With DFT-PBEsol, we obtain for SiO$_{2}$ [P$\bar{4}$] a largest e$_{33}$ over all crystal orientations of 0.02 C/m2, a d$_{33}$,max of 0.8 pC/N, a largest shear piezoelectric strain constant of 2.5 pC/N, a hydrostatic piezoelectric charge coefficient of 0.0 pC/N, a maximum thickness-extensional electromechanical coupling k_t² of 0.1 % and a highest piezoelectric coupling k² for thickness-shear vibration of 0.1 %.

With DFT-r2SCAN, we obtain for MgKAsO$_{4}$ [P6$_{3}$] a largest e$_{33}$ over all crystal orientations of 0.50 C/m2, a d$_{33}$,max of 10.8 pC/N, a maximum longitudinal piezoelectric voltage coefficient of 141.0 mV m/N, a largest shear piezoelectric strain constant of 11.4 pC/N, a hydrostatic piezoelectric charge coefficient of 6.4 pC/N and a maximum thickness-extensional electromechanical coupling k_t² of 6.0 %.

Calculations on monoclinic SnBaK2SeS3 [Cc] with DFT-r2SCAN yield a largest e$_{33}$ over all crystal orientations of 0.69 C/m2, a maximum longitudinal piezoelectric voltage coefficient of 421.9 mV m/N, a maximum thickness-extensional electromechanical coupling k_t² of 15.1 %, a highest piezoelectric coupling k² for thickness-shear vibration of 41.3 %, a max. clamped-film piezoelectric constant e31,f of 1.11 C/m2 and a (e$_{31}$,f²/ε)_max of 10.1 GPa.

With DFT-r2SCAN, we obtain for AlAg$_{2}$BSe$_{4}$ [I$\bar{4}$] a largest e$_{33}$ over all crystal orientations of 0.32 C/m2, a max. clamped-film piezoelectric constant e31,f of 0.55 C/m2 and a hydrostatic piezoelectric charge coefficient of 0.0 pC/N.

With DFT-r2SCAN, we obtain for TiSc$_{4}$O$_{8}$ [Amm2] a largest e$_{33}$ over all crystal orientations of 0.90 C/m2, a max. clamped-film piezoelectric constant e31,f of 2.30 C/m2, a hydrostatic piezoelectric charge coefficient of 0.6 pC/N and a minimum principal strain per unit electric field along the polar axis of -1.6 pC/N.

With DFT-r2SCAN, we obtain for SrLiAsO$_{4}$ [P6$_{3}$] a largest e$_{33}$ over all crystal orientations of 0.04 C/m2, a d$_{33}$,max of 1.5 pC/N, a maximum longitudinal piezoelectric voltage coefficient of 17.6 mV m/N, a largest shear piezoelectric strain constant of 2.6 pC/N, a maximum thickness-extensional electromechanical coupling k_t² of 0.0 % and a minimum principal strain per unit electric field along the polar axis of -1.5 pC/N.

Calculations on Mg$_{3}$Rb$_{2}$Te$_{4}$ [Pm] with r2SCAN+rVV10 yield a largest e$_{33}$ over all crystal orientations of 0.25 C/m2 and a maximum thickness-extensional electromechanical coupling k_t² of 2.4 %.